Calculations on R-3c PrAlO3(11-20) on Fd-3m Si(110), fit 2 with r2SCAN+rVV10 with HSE06 band edges (remark: 4f levels left out) yield a valence band offset of the film with respect to the substrate of -4.56 eV and a conduction band offset of the film with respect to the substrate of -0.228 eV. With r2SCAN+rVV10 with HSE06 band edges, we obtain for Fm-3m NdN(100) on I-4 Cu2ZnSnS4(001), fit 2 (remark: 4f levels left out) a valence band offset of the film with respect to the substrate of -0.173 eV and a conduction band offset of the film with respect to the substrate of -1.01 eV. Calculations on the YPO4 (100)/KYS2 (0001) heterojunction with r2SCAN+rVV10 with HSE06 band edges yield a valence band offset of the film with respect to the substrate of -5.81 eV and a conduction band offset of the film with respect to the substrate of -1.19 eV. Calculations on the InGaP2 (001) [zincblende (100)]/Cu2ZnSnS4 (001) heterojunction, lattice match 2 with r2SCAN+rVV10 with HSE06 band edges yield a valence band offset of the film with respect to the substrate of -0.000714 eV and a conduction band offset of the film with respect to the substrate of 0.450 eV. Calculations on the Y2MoO6 (100)/CeO2 (110) heterojunction with r2SCAN+rVV10 with HSE06 band edges yield a valence band offset of the film with respect to the substrate of 0.766 eV and a conduction band offset of the film with respect to the substrate of 0.619 eV. With r2SCAN+rVV10 with HSE06 band edges, we obtain for the MoO3 (100)/Ba2ZrO4 (001) heterojunction a valence band offset of the film with respect to the substrate of -1.67 eV and a conduction band offset of the film with respect to the substrate of -3.08 eV. Calculations on the Ba2PCl (0001)/BiF3 (101) heterojunction with r2SCAN+rVV10 with HSE06 band edges yield a valence band offset of the film with respect to the substrate of 5.26 eV. Calculations on the Cu2HgSiSe4 (010)/Ba2NF (0001) heterojunction with r2SCAN+rVV10 with HSE06 band edges yield a valence band offset of the film with respect to the substrate of -0.617 eV and a conduction band offset of the film with respect to the substrate of -1.42 eV.